{"compound": "O-deficient, Sr-doped monoclinic Hf₀.₅Zr₀.₅O₂ (P21/c), 3.12% of cation sites holding Sr and 1.56% of O sites empty for charge neutrality", "system": "polar-phase (001) in-plane lattice, ε_∥ = -2%, this phase in its lowest-energy epitaxial orientation, single quasirandom Zr₁₆Hf₁₅SrO₆₃ supercell", "method": "r2SCAN", "remark": "not checked against measurements", "energy relative to the polar Pca21 film [meV per formula unit]": -30.3}